Calculated properties

crystal; symmetry; case; method; remark; result
amorphous-phase InGaZnO4; -; "Zn atom (bonded to 4 O; 3.08 Å from the defect) at interstitial H (charge +1; as a hydroxyl; nearest metals In at 2.5 Å, Zn at 2.5 Å, Zn at 2.5 Å, Ga at 2.8 Å and Zn at 3.1 Å)"; DFT-r2SCAN; "not checked against measurements; a learned potential made the glass; without the cell's charged background, about 0.2 eV higher per unit of positive charge; with the core hole its sign may differ"; "Zn 1s binding energy shift without final-state effects, relative to the Zn average in the defect-free film 0.15 eV; Zn 1s binding energy shift without final-state effects, relative to the same atom in the absence of the defect 0.14 eV"
orthorhombic Hf0.5Zr0.5O2 sandwiched between W(001) electrodes with 6.0 additional O atoms/nm²; -; "Zr atom (bonded to 6 O at 2.03 to 2.24 Å; 3.5 Å from the defect's centre; 3.2 Å into the orthorhombic Hf0.5Zr0.5O2 from the electrode's outer plane that the polarization points towards) at N on O's site (in the electrode's outer plane that the polarization points towards) in a stack"; r²SCAN ΔSCF; "atoms' shifts narrowly missed their lab check; one small model of the interface; the stack has a lower, rebuilt form; includes a wider rearrangement of the stack; atoms move off their sites; without the defect, a final state screened by an electron from the metal, up to 1 eV under the poorly screened one; a final state screened by an electron from the metal, up to 1 eV under the poorly screened one"; Zr 3d core-level shift relative to the same atom in the defect-free structure 0.04 eV
Ti(CH3CH(CH3)O)4 adsorbed on Si-terminated C54-TiSi2(111) precovered with 7.7 Cl per nm²; -; cell cross-section 1.82 nm^2; RPBE//rev-vdW-DF2; "the same calculation in rev-vdW-DF2 missed its lab check on clean surfaces; the surface itself rearranges; an adsorbed state may be short-lived; may include a further rebuilding of the surface; the clean surface was searched harder than the layer; it binds differently on the clean surface"; change in adsorption energy relative to the clean surface (positive = weaker binding) 0.04 eV
Si3H8* → SiH3SiH2SiH2* + H* on Si-precovered Co/Si-terminated CoSi(100) (13.7 Si/nm²); -; cell cross-section 1.17 nm^2; r²SCAN+rVV10//rev-vdW-DF2; "not checked against measurements; the slab's lower magnetic state isn't used"; surface reaction energy ΔE, each adsorbate in its own cell -1.11 eV
indium zinc oxide (amorphous, 1 In per 5 Zn); -; "O atom (bonded to 1 In and 3 Zn; 2.98 Å from the defect) at interstitial H (charge +1; as a hydroxyl; nearest metals Zn at 2.4 Å, Zn at 2.4 Å, Zn at 2.5 Å, Zn at 2.6 Å and Zn at 2.7 Å)"; LAK on r²SCAN geometries; "such values missed their lab check; a learned potential made the glass; includes a lasting rearrangement of the glass"; nuclear quadrupole coupling constant C_Q of ¹⁷O 2.37 MHz
aqueous-phase scission of the silicon–germanium bond in Si(GeH3)(OH)2-GeH3 (a molecular model for SiGe) by the HF2⁻ ion; -; 2 extra explicit H2O, [etchant] = 1 M, associative pathway; PBE0-D3(BJ)/SMD//B3LYP-D4; this method missed its lab check; "relative Gibbs energy of the pre-reactive complex (25 °C, separated reactants as zero) 10.8 kJ mol⁻¹; free energy of the Si–F bond-forming transition state TS1 relative to the isolated reactants at 25 °C 51.7 kJ mol⁻¹; G(first intermediate, adduct) − G(separated reactants) at 25 °C 33.4 kJ mol⁻¹; G_rel(TS2) at 25 °C (Si–Ge bond rupture, isolated reactants = 0) 41.1 kJ mol⁻¹; Gibbs free energy change at 25 °C from the separated reactants to the second intermediate, with the bond broken and a new group bonded to the central atom 15.3 kJ mol⁻¹; ΔG(TS3, 3 H transfers) vs. separated reactants at 25 °C 21.5 kJ mol⁻¹"
HfZrO4 (HZO); Pc; Mn-on-Hf substitution, polar orthorhombic phase, Hf and Zr in alternate (001) planes, charge +1, spin 2, about C1 symmetry, nucleus: Zr with 7 O at 2.02 to 2.33 Å, 3.28 Å from the atom with the most spin; PBEsol on HSE06 geometries; "not checked against measurements; a state with opposed spins is lower; the ground state is unsure; the sign means little, as η is near 1"; CQ(⁹¹Zr) 25.8 MHz
the reaction Sc(Me-amd)Cp2(g) + SiH3Cl(g) → ScSi(s) + 5/2 CpH(g) + 3/2 HCN(g) + 9/4 H2(g) + 1/4 N2(g) + HCl(g); -; Me-amd: N,N'-dimethylacetamidinate; CCSD(T) with measured sublimation enthalpies and rev-vdW-DF2's formation energy of the solid; -; enthalpy change of the reaction at 298 K 5.90 eV
vapor-phase conversion of IrH(CO)3 into IrH(C2H5)I(CO)3 via CH3CH2I oxidative addition; -; -; PBE0-D3(BJ)//ωB97X-D3(BJ); "the same calculation in ωB97M-V missed its lab check on activation energies; backside and radical paths weren't searched"; enthalpy of the singlet transition state relative to the separated reactants at 298 K 96.4 kJ mol⁻¹
beta-Ga2O3; C2/m; In on Ga's site next to Li on Ga's site, charge -1, spin 1/2, on the Ga site with 4 O at a mean 1.84 Å and the Ga site with 6 O at a mean 2.00 Å, about C1 symmetry, nucleus: In with 6 O at 2.06 to 2.21 Å, part of the defect, 2.17 Å from the atom with the most spin; r²SCAN on HSE06 geometries; -; "e²Qq/h of ¹¹⁵In 151 MHz; spin density integrated over the atom's Voronoi cell -0.005 electrons"
cubic aluminum arsenide; -; Br(i) migration, path: the lowest for long-range travel, charge +1; DFT-HSE06; not checked against measurements; "Em 1.25 eV; activation volume for migration (positive when the barrier increases with pressure) 4.9 Å^3; strain derivative of the migration barrier for biaxial strain in the (001) plane (tensile positive), minimum over orientations -70 meV/%; maximum ∂Em/∂ε_biax over orientations, (001) plane, tensile strain positive 67 meV/%; minimum strain derivative of the migration barrier over orientations, uniaxial stress along [110] (tensile strain positive) -38 meV/%; maximum strain derivative of the migration barrier over orientations, uniaxial stress along [110] (tensile strain positive) 33 meV/%"
extra iridium atom in phosphosilicate glass with a 1:8 P-to-Si ratio; -; Fermi level at the middle of the band gap; DFT-r2SCAN; "not checked against measurements; the glass is a bond-switching model"; preferred charge state 0.00 e